r²SCAN+rVV10 run on Cl-passivated Si(001)-(2×1) with +1.5% biaxial in-plane strain, reaction SiH4(g) + Cl* → H* + SiH3Cl(g) (exchange with a surface group; the two bonds swap partners) at a surface Si atom, surface supercell of 2.44 nm² finished: TS distance between the H and Si atoms that become bonded = 1.62 Å, TS distance between the Si and Cl atoms that become bonded = 2.48 Å, TS bond length of the H–Si bond that is cleaved = 1.70 Å, TS bond length of the Si–Cl bond that is cleaved = 2.45 Å, lower bound on the TS imaginary frequency = 314 1/cm